Computed values

With HSE06 hybrid DFT, we obtain for a gallium substitutional on magnesium (site 1 of 2) in CdMg₃O₄ [#31] (substitution level 1/12) a calculated widest DOS gap near the Fermi level EF of 3.244 eV and a calculated HOMO-LUMO gap of 0.000 eV. Calculations on a neutral Fe-on-Ca antisite in CaFeTaO5 [C2/c] (32-atom cell) with HSE06 hybrid DFT (remark: doubtful) yield a calculated widest DOS gap near the Fermi level EF of 1.826 eV. Calculations on a cesium substitutional on francium in AgMoFr₂Br₆ [#225] (substitution level 1/8) with HSE06 hybrid DFT yield a calculated widest DOS gap near the Fermi level EF of 2.124 eV, a calculated HOMO-LUMO gap of 2.124 eV, a net spin magnetic moment per cell of 12 μ_B and a maximum site-projected spin moment of 2.575 μ_B. With r2SCANh, we obtain for a bismuth substitutional on antimony (site 8 of 8) in Ga₇InSb₈ [#8] (substitution level 1/24) a calculated widest DOS gap near the Fermi level EF of 0.509 eV and a calculated HOMO-LUMO gap of 0.509 eV. With DFT (PBEsol), we obtain for a neutral missing gold atom in AuCs₄Br₃ [#65] (supercell of 32 atoms) a calculated widest DOS gap near the Fermi level EF of 3.003 eV and a calculated HOMO-LUMO gap of 0.279 eV. Calculations on a tungsten substitutional on germanium in alpha-quartz germanium oxide (substitution level 1/9) with HISS yield a calculated widest DOS gap near the Fermi level EF of 3.884 eV, a calculated HOMO-LUMO gap of 2.263 eV, a net spin magnetic moment per cell of 2 μ_B and a maximum site-projected spin moment of 0.967 μ_B. Measurements on undoped GeO2 (hexagonal, quartz type, P3121) find a band gap of 6.6 eV. Calculations on Sn₃TiS₈ [#166] with optB88-vdW yield a calculated widest DOS gap near the Fermi level EF of 0.547 eV and a calculated HOMO-LUMO gap of 0.547 eV. With HSE06 hybrid DFT, we obtain for a lead substitutional on aluminum in AlAg₂BO₄ [#82] (substitution level 1/4) a calculated widest DOS gap near the Fermi level EF of 1.033 eV, a calculated HOMO-LUMO gap of 0.450 eV, a net spin magnetic moment per cell of 1 μ_B and a maximum site-projected spin moment of 0.133 μ_B. With HSE06 hybrid DFT, we obtain for Ga5Al3P8 [Cm] a calculated widest DOS gap near the Fermi level EF of 2.261 eV and a calculated HOMO-LUMO gap of 2.261 eV. With HSE06 hybrid DFT, we obtain for Sn₂ZrHfS₈ [#12] a calculated widest DOS gap near the Fermi level EF of 1.185 eV and a calculated HOMO-LUMO gap of 1.185 eV. With DFT-LDA, we obtain for Co substituting for Fe (site 2 of 2) in FeSi2 [Cmce] (1 in 8) a calculated widest DOS gap near the Fermi level EF of 0.456 eV and a calculated HOMO-LUMO gap of 0.000 eV. Measurements on FeSi2 (β, Cmce) find a band gap of 0.83 eV (single crystal, indirect, p-type, extrapolated to 0 K, exciton binding energy of 12.6 meV assumed, optical absorption). Calculations on an oxygen substitutional on fluorine (site 4 of 6) in Bi₂MgF₁₂ [#2] (substitution level 1/24) with HSE06+D3(BJ) yield a calculated widest DOS gap near the Fermi level EF of 3.730 eV, a calculated HOMO-LUMO gap of 3.730 eV, a net spin magnetic moment per cell of 1 μ_B and a maximum site-projected spin moment of 0.920 μ_B. With HSE06 hybrid DFT, we obtain for a silicon substitutional on aluminum (site 4 of 4) in Al₂InPAs₂ [#156] (substitution level 1/16) a calculated widest DOS gap near the Fermi level EF of 0.318 eV and a calculated HOMO-LUMO gap of 0.000 eV. With BEEF-vdW, we obtain for Se substituting for S (site 2 of 5) in In2SnS5 [P1] (1 in 20) a calculated widest DOS gap near the Fermi level EF of 1.557 eV and a calculated HOMO-LUMO gap of 1.557 eV. Calculations on a sulfur substitutional on oxygen (next to 2 Cu) in CuLuO₃ [#62] (substitution level 1/24) with HSE06 hybrid DFT yield a calculated widest DOS gap near the Fermi level EF of 1.308 eV and a calculated HOMO-LUMO gap of 1.308 eV. With r2SCAN+D4, we obtain for a neutral sulfur self-interstitial in ZnCdS₂ [#115] (supercell of 32 atoms) a calculated widest DOS gap near the Fermi level EF of 1.690 eV and a calculated HOMO-LUMO gap of 1.690 eV.